Simulation summary

According to r2SCAN, an H atom (neighbours Ga at 1.62 Å (which has 3 O), In at 2.14 Å (4 O); nearest O at 2.78 and 2.81 Å) at an O vacancy holding one H (charge 0; as H on metal; the missing O was bonded to 2 In and 1 Ga; nearest metals Ga at 1.7 Å, In at 2.3 Å, In at 3.3 Å, Ga at 3.5 Å and Zn at 3.7 Å) in amorphous InGaZnO4 cooled from the melt at 270 K/ps (remark: not checked against measurements; a learned potential made the glass; this form is never the stable one in HSE06) has a ¹H a_iso of 14.6 MHz, an A_min(¹H) (hyperfine principal value of smallest magnitude) of 12.2 MHz, an A_mid(¹H) (hyperfine principal value of intermediate magnitude) of 12.4 MHz and a ¹H HFCC (largest-magnitude principal component) of 19.2 MHz.